Calculated properties

* formation of SiClN(C(CH₃)(NCH(CH₃)₂))(CH(CH₃)₂)* and Cl* from SiCl₂N(C(CH₃)(NCH(CH₃)₂))(CH(CH₃)₂)* on the NiSi₂(111) surface terminated by Si atoms: rev-vdW-DF2 (remark: this method missed its lab check) E_TS − E_IS, with the adsorbed reactant as initial state 0.26 eV
* CH₂C(O)O* dissociation into CH₂* and CO₂* on Mo(111): RPBE//rev-vdW-DF2 E_TS − E_IS, with the adsorbed reactant as initial state 1.27 eV